| formula | symmetry | method | density of states within about 0.4 eV of the Fermi level [states/eV per atom] |
|---|---|---|---|
| Ir3Ni | P4/mmm | vdW-DF-C09 | 1.177 |